{"compound": "clean (110) facet of W", "system": "bis(diethylamino)silane adsorbed on a full inhibitor layer of aniline (bound by aniline → C6H6N* + ½ H2; 2.7 per nm²), less one molecule per cell,, in-plane cell area 1.48 nm², pressure of the gas 10 Pa", "method": "transition-state theory on r2SCAN+rVV10", "remark": "not checked against measurements; with estimated vibrations", "common logarithm of the fraction of sites occupied by the intact molecule at equilibrium at 250 °C, disregarding reactions": 0.0}
{"compound": "a-HfO2 slab with 6.7 surface OH per nm²", "system": "Hf(NO3)4 adsorbed on a full inhibitor layer of (dimethylamino)trimethylsilane (bound by SiMe3(NMe2) + H* → SiC3H9* + C2H7N; 2.5 per nm²), in-plane cell area 1.19 nm², pressure of the gas 10 Pa", "method": "transition-state theory on optB88-vdW//r2SCAN+rVV10", "remark": "not checked against measurements; it binds more strongly between the inhibitors; one patch of a glass that a learned potential made; rates may be too high at low temperature; with estimated vibrations", "common logarithm of the fraction of sites occupied by the intact molecule at equilibrium at 250 °C, disregarding reactions": -6.5}
{"compound": "methylated amorphous SiO2 (a model of SiOCH), with 2.8 Si-CH3 and 1.4 OH per nm², carrying the product of O-H* + Mo(PhEt)2 → O-Mo(PhEt)(PhEt·H)*", "system": "H2 adsorbed, in-plane cell area 1.45 nm², pressure of the gas 10 Pa", "method": "transition-state theory on ωB97M-V//r2SCAN+rVV10", "remark": "not checked against measurements; one patch of a glass that a learned potential made; the precursor's own reaction is doubtful; the slab may have a lower form", "common logarithm of the fraction of sites occupied by the intact molecule at equilibrium at 250 °C, disregarding reactions": -7.7}
{"compound": "clean (111) facet of Cu", "system": "(1-ethyl-1,4-cyclohexadiene)(ethylbenzene)ruthenium adsorbed on a full inhibitor layer of acetylacetone (enol) (bound by Hacac → C5H7O2* + ½ H2; 2.7 per nm²), less one molecule per cell,, in-plane cell area 1.48 nm², pressure of the gas 10 Pa", "method": "transition-state theory on optB88-vdW//r2SCAN+rVV10", "remark": "not checked against measurements; the inhibitors move aside, over an unknown barrier; with estimated vibrations", "common logarithm of the fraction of sites occupied by the intact molecule at equilibrium at 250 °C, disregarding reactions": -2.8}